Simulation summary

- interstitial H in amorphous In-Hf-Zn oxide (In:Hf:Zn = 3:1:2), charge -1, as a hydroxyl whose O is bonded to In at 2.18 Å, In at 2.22 Å, with the next O 2.87 Å from H: DFT-r2SCAN (remark: a learned potential made the glass; this method's wavenumbers just missed their lab check) harmonic O–H bond-stretching wavenumber 3553 cm⁻¹, oxygen–hydrogen bond length 0.972 Å, net atomic charge of H from Bader analysis 0.51 e
- a free-standing (100) film of 7 cation layers cut from rock salt (Fm-3m) MgO, 3×3 cell, bare, doped with 1 Be for Mg per 79 Å² cell, dopants in the outermost cation layer: one-shot HSE06 on r²SCAN+rVV10 orbitals and geometries (remark: not checked against measurements) solution energy (taking up wurtzite BeO and giving off rock-salt MgO) 1.533 eV per Be